| Formula | Symmetry | Functional | Calculated band gap [eV] |
|---|---|---|---|
| AgPdBr4 | C2/c | r2SCAN+rVV10 | 0.18 |